Simulation summary

r2SCAN+rVV10 run on amorphous 50.4In2O3·22.6SiO2·15SnO2·12ZnO (remark: a learned potential made the glass) finished: harmonic c_V at 500 K = 0.464 kJ/(kg K), harmonic c_V at 600 K = 0.479 kJ/(kg K)
r2SCAN+rVV10 run on amorphous As48Se52 (remark: a learned potential made the glass) finished: electronic dielectric constant = 9.04, relative permittivity ε_r (static) = 12.4
r2SCAN+rVV10 run on Hf₀.₃₈Zr₀.₂₉La₀.₂₁Mg₀.₁₂O₁.₇₇₅ glass (remark: a learned potential made the glass) finished: minimum thermal conductivity at 300 K (Cahill-Pohl model) = 0.91 W/(m·K), Cahill-Pohl minimum thermal conductivity at high temperature = 1.0 W/(m·K), longitudinal acoustic (LA) sound velocity v_LA = 4.99 km/s, transverse sound velocity = 2.59 km/s
r2SCAN+rVV10 run on As₂₆Se₃₄Te₄₀ glass (remark: a learned potential made the glass) finished: harmonic c_V at 500 K = 0.253 kJ/(kg K), harmonic c_V at 600 K = 0.254 kJ/(kg K)
r2SCAN+rVV10 run on Zr₀.₈Hf₀.₂O₂ glass (remark: a learned potential made the glass) finished: harmonic c_V at 100 K = 0.158 kJ/(kg K), harmonic c_V at 150 K = 0.247 kJ/(kg K), harmonic c_V at 200 K = 0.316 kJ/(kg K), harmonic c_V at 250 K = 0.367 kJ/(kg K), harmonic c_V at 300 K = 0.404 kJ/(kg K), harmonic c_V at 400 K = 0.450 kJ/(kg K)
DFT (r2SCAN) run on non-crystalline P₇Si₁₅Ta₂₆W₅₂ (remark: a learned potential made the glass; this method failed its lab check) finished: combined electronic and vibrational thermal conductivity at 100 K = 1.76 W/(m·K), combined electronic and vibrational thermal conductivity at 150 K = 2.49 W/(m·K), combined electronic and vibrational thermal conductivity at 200 K = 3.20 W/(m·K), combined electronic and vibrational thermal conductivity at 250 K = 3.90 W/(m·K), combined electronic and vibrational thermal conductivity at 400 K = 6.02 W/(m·K), combined electronic and vibrational thermal conductivity at 500 K = 7.49 W/(m·K)
r2SCAN+rVV10 run on In₀.₆₆Zn₀.₃₄O₁.₃₃ glass (remark: a learned potential made the glass; this method failed its lab check; its conductivities tend to be low) finished: thermal conductivity (Allen-Feldman, 100 K) = 0.450 W/(m·K), thermal conductivity (Allen-Feldman, 150 K) = 0.579 W/(m·K), thermal conductivity (Allen-Feldman, 200 K) = 0.666 W/(m·K), thermal conductivity (Allen-Feldman, 250 K) = 0.725 W/(m·K), thermal conductivity (Allen-Feldman, 400 K) = 0.813 W/(m·K), thermal conductivity (Allen-Feldman, 500 K) = 0.838 W/(m·K)
DFT (r2SCAN) run on non-crystalline Al₁₄Hf₁₅Ni₇₁ (remark: a learned potential made the glass; some cells are partly ordered) finished: harmonic c_V at 500 K = 0.335 kJ/(kg K), harmonic c_V at 600 K = 0.338 kJ/(kg K)
r2SCAN with HSE06's shift run on Hf₀.₅₁Ti₀.₂₅Al₀.₂₄O₁.₈₈ glass (remark: a learned potential made the glass) finished: calculated optical band gap (Tauc) = 4.171 eV, RI at 633 nm = 2.084
r2SCAN+rVV10 run on S₅Sb₃₈Se₅₇ glass (remark: a learned potential made the glass) finished: harmonic c_V at 500 K = 0.265 kJ/(kg K), harmonic c_V at 600 K = 0.266 kJ/(kg K)
hybrid DFT (HSE06) run on Al₀.₅N₀.₅ glass, cobalt at an interstitial site (Coᵢ), average over sites (remark: this method failed its lab check in oxides; a learned potential made the glass; often metastable) finished: E(+3/+2) - E_VBM = -0.18 eV, E_CBM - E(+3/+2) = 3.69 eV
r2SCAN+rVV10 run on C–H glass (89 at.% C and 11 at.% H, 2.505 g/cc) (remark: a learned potential made the glass; this method failed its lab check; its conductivities tend to be low) finished: thermal conductivity (Allen-Feldman, 100 K) = 0.453 W/(m·K), thermal conductivity (Allen-Feldman, 150 K) = 0.841 W/(m·K), thermal conductivity (Allen-Feldman, 200 K) = 1.23 W/(m·K), thermal conductivity (Allen-Feldman, 250 K) = 1.58 W/(m·K), thermal conductivity (Allen-Feldman, 400 K) = 2.34 W/(m·K), thermal conductivity (Allen-Feldman, 500 K) = 2.64 W/(m·K)